{"compound": "intermetallic SrYAl4", "space_group": "F-43m, no. 216", "system": "-0.5% biaxial strain in the (110) plane", "method": "DFT (PBEsol)", "lowest zone-center optical phonon frequency (negative if imaginary) [cm-1]": 139.5}
{"compound": "Ba2P2O7 (barium pyrophosphate)", "space_group": "C2/m, no. 12", "method": "MACE-MPA-0+D3(BJ) (machine-learned potential)", "lowest zone-center optical phonon frequency (negative if imaginary) [cm-1]": -64.90}
{"compound": "PdCsO6I", "space_group": "P312, no. 149", "method": "DFT (PBEsol)", "lowest zone-center optical phonon frequency (negative if imaginary) [cm-1]": 51.91, "ε∞ (isotropic average)": 4.399, "orientationally averaged refractive index in the long-wavelength limit": 2.097}
{"compound": "La2Ag3AuSi4 (lanthanum silver gold silicide)", "space_group": "C222, no. 21", "system": "at 3 GPa", "method": "PET-MAD-S 1.6 (machine-learned potential)", "lowest zone-center optical phonon frequency (negative if imaginary) [cm-1]": 72.77}